zirconium tungstate in P-3m1 / r²SCAN+D3(BJ) (remark: doubtful: two programs disagree under rVV10) / hole mass (harmonic mean over directions) 3.396 m_e
CaMoO6Pb2 in C2/m / revTPSS / hole mass (harmonic mean over directions) 0.735 m_e
C2ClFLa2N4 in Pm / r²SCAN (remark: doubtful: two programs disagree under PBEsol) / hole mass (harmonic mean over directions) 2.945 m_e
HfSnGe2O8 in P2/m / AM05 / hole mass (harmonic mean over directions) 1.494 m_e
Cl2H2K3NaO2 in Pm / r²SCAN+D3(BJ) (remark: doubtful) / hole mass (harmonic mean over directions) 3.543 m_e
Cs3Rb3ZnHg2Te3 in Imm2 / r²SCAN (remark: doubtful) / hole mass (harmonic mean over directions) 1.681 m_e
AlI6InNa4 in C2/m / LDA / hole mass (harmonic mean over directions) 0.413 m_e / energy of mixing from Na2AlI3 and Na2InI3 in the Immm structure 0.442 meV/atom
RbAgSi2 in P4/mmm / r²SCAN / hole mass (harmonic mean over directions) 0.627 m_e
BiLaNa2Te4 in P2/m / MS2 / hole mass (harmonic mean over directions) 0.380 m_e
Sb3GaS4Te2 in Cm / rVV10 (remark: doubtful) / hole mass (harmonic mean over directions) 0.385 m_e
Al4PAs2Sb in Pmm2 / r²SCAN / hole mass (harmonic mean over directions) 0.352 m_e
KLiTlSb in R3m / r²SCAN / hole mass (harmonic mean over directions) 0.429 m_e
Ag2BeO4Ti in I-42m / GGA-PBEsol (remark: doubtful) / hole mass (harmonic mean over directions) 2.016 m_e
AlAs3GaIn2Sb in Pmm2 / r²SCAN (remark: doubtful) / hole mass (harmonic mean over directions) 0.104 m_e
GaIrS in Pmn21 / r²SCAN / hole mass (harmonic mean over directions) 0.340 m_e
Al2Ge2O7 in C2/m / EV93 (remark: doubtful) / hole mass (harmonic mean over directions) 1.883 m_e